Computed values

clean InAs(001)-(2×4)β2, reaction Zn(C2H5)2(g) → ZnC2H5* + C2H5* (dissociative adsorption; ZnC2H5 goes to the As atom and C2H5 to the In atom) at a threefold atom at the trench's edge and the dimer atom that it bears (bare In and bare As), 2.96 nm² cell; r2SCAN+rVV10; Zn-As bond length of the newly formed bond in the product: 2.33 Å; C-In bond length of the newly formed bond in the product: 2.19 Å